r²SCAN run on ordered Hf0.5Zr0.25Ti0.25Si [Pm] finished: average distance between Hf and its 7 nearest neighbours = 2.731 angstrom